Simulation summary

| Compound | Symmetry | Theory | Remark | Computed energy gap [eV] |
|---|---|---|---|---|
| Ba6TeSe3S2 | C2/m | HSE06 | - | 2.54 |
| Na$_3$Cd$_2$RhO$_6$ | C2/m | HSE06 | - | 1.04 |
| ordered Cd$_{0.125}$Zn$_{0.875}$Se | F$\bar{4}$3m | GW (G₀W₀@r2SCAN) | - | 2.47 |
| Y4GeN3 | P63/mmc | HSE06 | - | 0.00 |
| Y$_4$Mg$_5$Sn$_6$ | Cmc2$_1$ | r2SCAN | - | 0.00 |
| NaTlTiCl$_6$ | P312 | HSE06 | - | 2.45 |
| NpCuCl₅ | C2/c | r2SCAN+U+rVV10 | - | 0.97 |
| FeCoB | Fmmm | HSE06 | - | 0.00 |
| Li8RhO6 | R-3 | HSE06 | - | 1.75 |
| TiAl$_{14}$ | P4$_2$/mnm | r2SCAN | - | 0.00 |
| YRhAl$_{11}$ | C2/m | r2SCAN | - | 0.00 |
| Na4Sn3S8 | C2/c | HSE06 | - | 2.69 |
| K2HgUCl6 | R3 | HSE06 | - | 2.94 |
| NiRhVS4 | Imma | HSE06 | - | 0.67 |
| Dy$_2$GeTaN$_5$ | Cmc2$_1$ | HSE06 | 4f levels left out | 1.09 |
| NbMn$_2$Pt | P4/mmm | r2SCAN | - | 0.00 |
| ZnNbF6 | P-1 | HSE06 | - | 2.19 |
| Fr$_2$SeF$_6$ | P$\bar{3}$m1 | HSE06 | - | 5.51 |
| In$_2$SiSeS$_2$ | C2/m | HSE06 | - | 1.37 |
| La$_8$SnBi$_5$ | I$\bar{4}$ | r2SCAN+rVV10 | - | 0.00 |
| Cs3SrHg2F9 | P-3m1 | HSE06 | - | 4.00 |
| Ca$_3$TeS$_2$ | Immm | r2SCAN+rVV10 | - | 1.94 |
| LaAgGeTe$_3$ | P2$_1$/m | HSE06 | - | 1.37 |
| Pb6SeS5 | C2/m | r2SCAN+rVV10 | - | 0.58 |
| PbEuZr$_2$O$_6$ | Imm2 | HSE06 | - | 1.91 |
| NaTl$_2$AgF$_6$ | R3 | HSE06 | - | 3.54 |
| NiAs-type TiS | - | HSE06 | - | 0.00 |
| La$_3$CuSi$_2$ | Pnma | r2SCAN | - | 0.00 |
| Tb2O(SeO3)2 | P42/ncm | HSE06 | 4f levels left out | 4.63 |
| InGa2As3 | Cc | HSE06 | - | 1.01 |
| Cs$_4$PtTe | P4/mmm | HSE06 | - | 2.13 |
| Tl2CePuS4 | P2/m | HSE06 | - | 2.48 |